DFT results

Al4NPAs2 (Pm) was studied in MACE-MPA-0 (machine-learned potential), where its minimum optical phonon frequency ω_min at the Γ point (imaginary modes negative) equals 77.27 cm-1.
In6N3S2O (C2/m) was studied in SevenNet-l3i5 (machine-learned potential), where its minimum optical phonon frequency ω_min at the Γ point (imaginary modes negative) equals -237.2 cm-1.
Zn5CdS4Te2 (P3m1) was studied in DFT (PBEsol), where its minimum optical phonon frequency ω_min at the Γ point (imaginary modes negative) equals 21.64 cm-1.
Sr3Sb2O8 (R-3m) was studied in PET-OMAD-S (machine-learned potential), where its minimum optical phonon frequency ω_min at the Γ point (imaginary modes negative) equals -141.6 cm-1.
Within r2SCAN meta-GGA, RbCs2AsF6 (Fm-3m) is found to have a minimum optical phonon frequency ω_min at the Γ point (imaginary modes negative) of -74.47 cm-1, an average electronic part of the relative permittivity of 2.390, a long-wavelength refractive index n_∞ averaged over polarisation directions of 1.546 and a Δn (n_e − n_o) of 0.000.
ScTiN2 (R-3m) was studied in r2SCAN meta-GGA, where its minimum optical phonon frequency ω_min at the Γ point (imaginary modes negative) equals 222.8 cm-1, its 300 K lattice-scattering resistivity in the basal plane equals 15.47 μΩ-cm, its phonon-limited resistivity along the c axis at 300 K equals 14.55 μΩ-cm, its total EPC strength λ equals 0.454 and its electron MFP at 300 K equals 6.801 nm.
Within DFT (PBEsol), wurtzite MnTe (P63mc) (remark: not the ground state) is found to have a minimum optical phonon frequency ω_min at the Γ point (imaginary modes negative) of 30.61 cm-1.
TlK2CsCl4 (P2/m) was studied in HSE06 hybrid DFT, where its minimum optical phonon frequency ω_min at the Γ point (imaginary modes negative) equals 27.88 cm-1.
Ba2NaKBr6 (R3) (+1.5% biaxial (0001) strain at constant perpendicular cell length) was studied in DFT (PBEsol), where its minimum optical phonon frequency ω_min at the Γ point (imaginary modes negative) equals 40.85 cm-1, its average electronic part of the relative permittivity equals 2.836, its long-wavelength refractive index n_∞ averaged over polarisation directions equals 1.684 and its Δn (n_e − n_o) equals -0.011.
Within PET-OMat-S+D3(BJ) (machine-learned potential), Sc3In3Ga2N8 (P2/m) is found to have a minimum optical phonon frequency ω_min at the Γ point (imaginary modes negative) of 68.88 cm-1.
N2Se3O2 (C2/c) was studied in r2SCAN+D3(BJ), where its minimum optical phonon frequency ω_min at the Γ point (imaginary modes negative) equals 35.52 cm-1.
PtRh2Ru (I-4m2) (uniaxial [001] strain of +1.5%) was studied in PET-OMat-S (machine-learned potential), where its minimum optical phonon frequency ω_min at the Γ point (imaginary modes negative) equals 141.1 cm-1.
Within DFT (PBEsol), In4SnO8 (C2/m) (-2.4% uniaxial strain along [001]) is found to have a minimum optical phonon frequency ω_min at the Γ point (imaginary modes negative) of 60.23 cm-1.
Within DFT-LDA, Zn3Al (P-6m2) is found to have a minimum optical phonon frequency ω_min at the Γ point (imaginary modes negative) of 40.89 cm-1.
Within EAM (force field), L21 AlFeCo2 (uniaxial [111] strain of +1.5%) is found to have a minimum optical phonon frequency ω_min at the Γ point (imaginary modes negative) of 183.0 cm-1.
Within PET-MAD-S 1.6 (machine-learned potential), In4GeP2S (I-42m) is found to have a minimum optical phonon frequency ω_min at the Γ point (imaginary modes negative) of 50.58 cm-1.
Within DFT (PBEsol), Cu4BaAs2 (Cmmm) (biaxially strained by +2.4% in the (100) plane) is found to have a minimum optical phonon frequency ω_min at the Γ point (imaginary modes negative) of 22.52 cm-1.
Ti2W2C3 (C2/m) was studied in r2SCAN meta-GGA, where its minimum optical phonon frequency ω_min at the Γ point (imaginary modes negative) equals 135.4 cm-1.
Cd3HgTe4 (R3m) (+0.75% uniaxial strain along [1-100]) was studied in DFT (PBEsol), where its minimum optical phonon frequency ω_min at the Γ point (imaginary modes negative) equals 19.86 cm-1.
InAl3PAs3 (Pmm2) (-1% uniaxial strain along [010]) was studied in r2SCAN meta-GGA, where its minimum optical phonon frequency ω_min at the Γ point (imaginary modes negative) equals 61.55 cm-1, its average electronic part of the relative permittivity equals 8.683 and its long-wavelength refractive index n_∞ averaged over polarisation directions equals 2.947.
Within DFT (PBEsol), Zn4CaSe4Te (Imm2) (applied [100]–[010] shear of +4.5%) is found to have a minimum optical phonon frequency ω_min at the Γ point (imaginary modes negative) of 20.81 cm-1.
W4ZrSc (F-43m) was studied in DFT (PBEsol), where its minimum optical phonon frequency ω_min at the Γ point (imaginary modes negative) equals 130.5 cm-1, its total EPC strength λ equals 0.250 and its electron MFP at 300 K equals 9.171 nm.
InNi2Al (P63/mmc) was studied in DFT (PBEsol), where its minimum optical phonon frequency ω_min at the Γ point (imaginary modes negative) equals 106.0 cm-1, its 300 K lattice-scattering resistivity in the basal plane equals 5.479 μΩ-cm, its phonon-limited resistivity along the c axis at 300 K equals 7.148 μΩ-cm, its total EPC strength λ equals 0.179 and its electron MFP at 300 K equals 16.62 nm.
Sc2C (P-3m1) (biaxially strained by +1% in the (0001) plane) was studied in WC, where its minimum optical phonon frequency ω_min at the Γ point (imaginary modes negative) equals 207.2 cm-1.